Calculated properties

trigonal rubidium scandium mercury bromide RbScHgBr<sub>6</sub>(11-20) in P312, No. 149 (7.1 Å slab) was studied in HSEsol, where its calculated energy band gap equals 3.83 eV.
trigonal Ru<sub>3</sub>Co<sub>2</sub> intermetallic in P-3m1, No. 164 was studied in HSE06, where its calculated energy band gap equals 0.00 eV.